Computed values

- shorted thin-film capacitor of wurtzite-structured Al₀.₈₆B₀.₁₄N(0001) with N-terminated VN(111) as top and bottom electrodes, 8 cation planes thick, ordered alloy with zigzag chains of the rarer cation, rock-salt VN strained to fit the film, single domain, at the interface that the polarization points away from: r2SCAN+rVV10 (remark: not checked against measurements; an electrode reconstructed; an interface reacted) number of contacts from film N to electrode V, normalized by interface area 10.8 per nm², minimum N(film)–V(electrode) interatomic distance d_min 1.73 Å, interatomic distance averaged over N(film)···V(electrode) contacts 2.10 Å, number of contacts from film B to electrode V, normalized by interface area 1.8 per nm², minimum B(film)–V(electrode) interatomic distance d_min 2.35 Å, interatomic distance averaged over B(film)···V(electrode) contacts 2.35 Å